First-principles data

Ca3Sb4 [Cmcm] was studied in r²SCAN+rVV10, where its E_f equals -0.88 eV atom⁻¹.
Rb2GeOSeS [C2/m] was studied in r²SCAN+rVV10, where its E_f equals -1.38 eV atom⁻¹.
Within r²SCAN, Co5Ni4 [I4/mmm] is found to have an E_f of 0.00 eV atom⁻¹.
Within r²SCAN, VCrIrAl [F-43m] is found to have an E_f of -0.54 eV atom⁻¹.
Within r²SCAN, Hf5Mn4Al [P4/mmm] is found to have an E_f of -0.10 eV atom⁻¹.
MgCo2IrC [P4/mmm] was studied in r²SCAN, where its E_f equals -0.05 eV atom⁻¹.
La3RhGa3Si2 [P-62m] was studied in r²SCAN, where its E_f equals -0.76 eV atom⁻¹.
LiMn3F7 [Cmcm] was studied in r²SCAN+U, where its E_f equals -2.93 eV atom⁻¹.